First-principles data

Task: estimate the DFT (r2SCAN) result for an iodine interstitial defect in Ni$_{2}$Al$_{3}$ (P-3m1, #164) (I kicks out one Al and occupies its site, HI and H$_{2}$ partial pressures of 1 bar each, neglecting compound formation) (remark: not checked against measurements; the lowest interstitial has a host atom off its site, which may take a high barrier to reach; in the undisturbed crystal it would dissolve less, bind to vacancies much more strongly and perhaps move faster).
Answer: log₁₀ c$_{eq}$ (dissolved I atoms per host atom, T = 100 °C) -66.5, log₁₀ c$_{eq}$ (dissolved I atoms per host atom, T = 400 °C) -39.0 and log₁₀ c$_{eq}$ (dissolved I atoms per host atom, T = 800 °C) -26.2

Q: What does r2SCAN+rVV10 on rescaled r2SCAN geometries give for the bound vacancy–iodine pair in Mo (molybdenum) (Im-3m, #229) (equilibrium vacancies, 1 bar HI + 1 bar H$_{2}$, compound formation excluded) (remark: not checked against measurements)?
A: The log₁₀ c$_{eq}$ (dissolved I atoms per host atom, T = 100 °C) is -51.5, the log₁₀ c$_{eq}$ (dissolved I atoms per host atom, T = 400 °C) is -30.9 and the log₁₀ c$_{eq}$ (dissolved I atoms per host atom, T = 800 °C) is -21.3.